Computed values

At the HSE06+D3(BJ) level, SnPt4S7Se3 (space group P3m1, no. 156) shows a calculated direct band gap of 1.416 eV.

According to MACE-MPA-0 (machine-learned potential), SrGe3Te4 (space group Pm, no. 6) has a compression modulus of 29 GPa.

According to r2SCAN+rVV10, Bi2ScSbTe6 (space group Pm) has a heat of formation of -0.52 eV atom⁻¹.

At the DFT-PBEsol level, FePt6Ni (space group P4/mmm, no. 123) shows a magnetic moment per atom of 0.18 μB/atom.

At the DFT-r2SCAN level, PbNbNO2 (space group P4/mmm, no. 123) shows an atomic volume of 13.4 Å³/atom.

At the DFT-PBEsol level, RaAs2O6 (space group P-31m, no. 162) shows a directionally averaged hole effective mass (harmonic mean) of 2.125 m_0.

At the PBEsol+DMFT level, C5H10N2NiO8 (space group P-1) (at 4 GPa) shows a calculated band-gap energy of 2.85 eV.

According to BEEF-vdW, TaFe2B4 (space group Immm, no. 71) has a magnetic moment per atom of 0.28 μB/atom.